formula & system & method & remark & log10 A (s⁻¹), molecular desorption, 250 °C & log10(k_des/s⁻¹) for molecular desorption at 250 °C & log10(k_des/s⁻¹) for molecular desorption at 350 °C & log10(k_des/s⁻¹) for molecular desorption at 450 °C \\
\hline
AlN(0001), with NH2 on three in four of the top Al atoms and NH3 on the rest, carrying the product of N-H* + MoCp2H2 → N-MoH2(C5H5)* + CpH & H2 adsorbed, 1.00 nm² cell & transition-state theory on r²SCAN+rVV10 & not checked against measurements; the polar slab has an unscreened field; the precursor's own reaction is doubtful & 13.0 & 13.0 & 13.0 & 13.0 \\